DFT results

Si(nPr)Cl3 adsorbed on bare Cu(111), coverage 1.14 per nm², reacted: split into SiC3H7Cl2 (on Cu) and Cl (on Cu), 1 Si-Cl bond opened
functional: vdW-DF2
remark: the same calculation in r2SCAN+rVV10 missed its lab check; other products may be lower
reactive adsorption energy relative to the gas-phase molecule (negative = exothermic): -0.52 eV

ordered In$_{0.125}$Al$_{0.875}$N (space group Cm), As$_{\mathrm{Al}}$, ordered alloy, Wyckoff position 2a, coordinated by 4 N at an average distance of 1.91 Å
functional: r2SCAN with HSE06 band edges
remark: a charge may not be stable; the host's gap may be too narrow
transition level ε(0/−) measured from the VBM: 4.15 eV
transition level ε(0/−) measured down from the CBM: 0.38 eV
transition level ε(−/2−) measured from the VBM: 4.37 eV
transition level ε(−/2−) measured down from the CBM: 0.16 eV

wurtzite CdS (space group P6$_3$mc), Mg$_{\mathrm{Cd}}$, chemical potentials referenced to the elemental phases
functional: HSE
remark: not checked against measurements
formation energy with the Fermi level at midgap: -1.62 eV
equilibrium charge state for a mid-gap Fermi level: 0.00 e
formation energy in the 0 charge state with the Fermi level at the valence band maximum: -1.62 eV

clean (001) surface of C54-TiSi$_2$, reaction MoO2Cl2 → MoO2Cl* + Cl* at a full inhibitor layer of trimethoxy(propyl)silane (bound by Si(nPr)(OMe)3 → SiC5H13O2* + CH3O*; 1.3 per nm²), less one molecule per cell,, 1.57 nm² supercell, gas pressure 10 Pa
functional: transition-state theory on optB88-vdW//r2SCAN+rVV10
remark: not checked against measurements; an upper limit; other bonds change too; the inhibitors move aside, over an unknown barrier; the slab has a lower form; with estimated vibrations
log10 of the net rate per site in s⁻¹ at 250 °C, ignoring competing reactions: 4.2
log10 of the net rate per site in s⁻¹ at 400 °C, ignoring competing reactions: 4.2
log10 of the net rate per site in s⁻¹ at 550 °C, ignoring competing reactions: 4.1

5-layer stack of BN in Ab Bc Cb Bc Cb stacking, stacking listed bottom to top, anions in uppercase
functional: rev-vdW-DF2 with spin-orbit coupling
remark: not checked against measurements
VB edge position at K relative to E$_{vac}$ on the upper side: -5.900 eV
wavefunction weight on layer 1 from the bottom at the valence band edge E$_v$: 100 %
wavefunction weight on layer 2 from the bottom at the valence band edge E$_v$: 0.00 %
wavefunction weight on layer 3 from the bottom at the valence band edge E$_v$: 0.00 %
wavefunction weight on layer 4 from the bottom at the valence band edge E$_v$: 0.00 %
wavefunction weight on layer 5 from the bottom at the valence band edge E$_v$: 0.00 %

unsupported (001) thin film of β-phase (C2/m) Ga$_2$O$_3$ with a thickness of 6 cation layers, indexed on a 12.2 × 3.0 × 5.8 Å cell, 2×1 cell, with 2 × (O replaced by NH) on each face per 37 Å² cell
functional: r2SCAN+rVV10
remark: not checked against measurements
avg. M–NH bond length (surface NH, bound to 2 cations): 1.85 Å
mean Bader charge of surface μ_2-NH: -1.02 e
avg. M–NH bond length (surface NH, bound to 3 cations): 1.98 Å
mean Bader charge of surface μ_3-NH: -1.03 e
average bond length of 2-fold coordinated surface O: 1.80 Å
avg. Bader charge of surface O (CN = 2): -1.25 e

Si-I, Mn$_{\mathrm{i}}$-B$_{\mathrm{Si}}$ complex, charge +1, spin 5/2, about C3v symmetry, nucleus: Si with 4 Si at 2.35 to 2.36 Å, 4.64 Å from the atom with the most spin, mean of 3 alike
functional: HSE
remark: the isotropic part lacks core polarization
²⁹Si A-tensor principal component of least magnitude: -1.31 MHz
²⁹Si principal hyperfine coupling constant (intermediate in magnitude): -1.39 MHz
silicon-29 hyperfine interaction along the principal axis of strongest coupling: -2.21 MHz

NiAs-type SnIr
functional: r2SCAN with spin–orbit coupling + Boltzmann transport
remark: the same calculation in r2SCAN missed its lab check
phonon-limited electron mean free path at 295 K along the a axis, calculated as ρλ divided by the phonon-limited resistivity: 10.2 nm
c-axis electron mean free path at 295 K, ρλ/ρ$_{ph}$: 7.06 nm
current-weighted electron MFP along a at 295 K: 10.8 nm
current-weighted electron MFP along c at 295 K: 8.67 nm